## CH2C* dissociation into CH2* and C* on the Al-terminated RuAl(100) surface
r2SCAN+rVV10//rev-vdW-DF2 results
remark: not checked against measurements
energy change of the surface reaction, each species adsorbed on its own: 0.80 eV

## In-Ga-Zn oxide (amorphous, 1:3:2 metal atomic ratio), O atom (bonded to 2 In and 2 Ga; 3.36 Å from the defect) at an O vacancy holding one H (charge -1; as H on metal; the missing O was bonded to 2 In, 1 Ga and 1 Zn; nearest metals In at 2.0 Å, In at 2.2 Å, Ga at 2.2 Å, Zn at 2.3 Å and Ga at 3.5 Å)
LAK on r2SCAN geometries results
remark: such values missed their lab check; a learned potential made the glass; metals trap two of the electrons, and in HSE06 such forms are almost never as stable as charge +1
¹⁷O QCC (C_Q): 2.65 MHz